DFT results

At the PW6B95-D3(BJ)//ωB97X-D3(BJ) level, the homogeneous gas reaction in which MoOCl₃ and Al(CH₃)₃ swap ligands to yield MoO(CH₃)Cl₂ and Al(CH₃)₂Cl (remark: not checked against measurements) shows an enthalpy of reaction at 298 K of -76.0 kJ/mol.
At the DLPNO-CCSD(T)/CBS//B3LYP-D4 plus ωB97M-V/SMD solvation level, the reaction of CH₃C(O)OOH with SiH(OH)(GeH₃)(SiH₃) in water to give CH₃COOH and Si(OH)₂(GeH₃)(SiH₃) (undissociated molecules at 1 mol/L in pure water, no explicit solvent) (remark: checked against only a few measurements) shows a reaction Gibbs energy ΔrG at 25 °C of -444.6 kJ/mol.
According to r2SCAN, substitutional Sb on the Zr site in monoclinic zirconia (P2₁/c, #14) (charge +1) has a d(Sb–O) to the closest O atom of 1.96 Å, a Sb–O stretching force constant for the nearest O atom of 12.0 eV/Å², a separation of antimony from its 2nd nearest neighbouring oxygen atom of 1.98 Å, a Sb–O stretching force constant for the 2nd nearest O atom of 10.5 eV/Å², an antimony–oxygen separation for the 3rd to 5th closest neighbouring oxygen atoms of 2.03 Å and a Sb–O stretching force constant for the 3rd to 5th nearest O atoms of 7.6 eV/Å².
At the r2SCAN level, zinc blende GaN doped with 8.33% Yb on the cation sites (stress-free, one quasi-random Ga44Yb4N48 cell) (remark: not checked against measurements) shows an energy relative to the wurtzite-type (B4) structure of 25.0 meV per formula unit.
At the binary-encounter-Bethe (BEB) theory on Hartree-Fock orbitals with an ωB97M-V threshold level, gaseous PtCl2(CO)2 (name: dicarbonyldichloroplatinum) (remark: not checked against measurements; Hartree-Fock's electronic state may differ from DFT's) shows a Maxwell-averaged electron ionisation rate coefficient ⟨σv⟩ at Te = 2 eV of 2.8e-16 m³/s, a Maxwell-averaged electron ionisation rate coefficient ⟨σv⟩ at Te = 3 eV of 2.6e-15 m³/s, a Maxwell-averaged electron ionisation rate coefficient ⟨σv⟩ at Te = 5 eV of 1.8e-14 m³/s and a Maxwell-averaged electron ionisation rate coefficient ⟨σv⟩ at Te = 10 eV of 1e-13 m³/s.
At the HSE06 level, a Si vacancy near the interface of SiO2 on Si(001) (model 3) (2.0 Å into the Si from interface 2, at a site bonded to 4 Si) (remark: one site in one model; shallow levels aren't counted; the defect moves or rebonds away from this site; includes a wider rearrangement of the stack) shows a stable charge state throughout the Si band gap of 0.00 e.
At the r2SCAN level, a complex of substitutional Cl on the O site and substitutional Si on the Al site in alpha-alumina (R3̄c, #167) (charge 0) (remark: such values missed their lab check, which had only other elements) shows an initial-state Al 2p core-level shift ΔEB with respect to the perfect crystal for the atom at 2.6 Å from the defect centre of 0.30 eV, an initial-state Al 2p core-level shift ΔEB with respect to the perfect crystal for the atom at 2.8 Å from the defect centre of -0.29 eV, an initial-state Al 2p core-level shift ΔEB with respect to the perfect crystal for the atom at 3.2 Å from the defect centre of -0.14 eV, an initial-state Al 2p core-level shift ΔEB with respect to the perfect crystal for the atom at 3.5 Å from the defect centre of 0.09 eV, an initial-state Al 2p core-level shift ΔEB with respect to the perfect crystal for the atom at 3.7 Å from the defect centre of -0.18 eV and an initial-state Al 2p core-level shift ΔEB with respect to the perfect crystal for the atom at 4.0 Å from the defect centre of -0.38 eV.
At the transition-state theory with Eckart tunneling on PW6B95-D3(BJ)//ωB97X-D3(BJ) level, the gas-phase reaction between PtCl₂(CO)₂ and SiH₃ yielding PtCl(CO)₂ and SiH₃Cl by abstraction (remark: not checked against measurements; in ωB97M-V at 300 °C it's limited by collisions, so only an upper bound; overstated, as the saddle lies below the reactants; strong spin-orbit coupling is left out) shows a common logarithm of the high-pressure limiting rate coefficient in cm³ molecule⁻¹ s⁻¹ at 100 °C of -9.4, a common logarithm of the high-pressure limiting rate coefficient in cm³ molecule⁻¹ s⁻¹ at 200 °C of -9.3, a common logarithm of the high-pressure limiting rate coefficient in cm³ molecule⁻¹ s⁻¹ at 300 °C of -9.3 and a common logarithm of the high-pressure limiting rate coefficient in cm³ molecule⁻¹ s⁻¹ at 400 °C of -9.4.